[optB88-vdW//rev-vdW-DF2] reaction Ru(CH3CH)Cp(CO)2* → RuCp(CO)2* + CH3CH* on Ru(0001) (remark: the same calculation in rev-vdW-DF2 missed its lab check; the barrier may be too low, as DFT didn't follow the whole path): activation energy from the adsorbed reactant = 0.07 eV
[optB88-vdW//rev-vdW-DF2] MoO(CH3)F3* dissociation into MoOF3* and CH3* on Mo(110) (remark: the same calculation in rev-vdW-DF2 missed its lab check): activation energy from the adsorbed reactant = 0.33 eV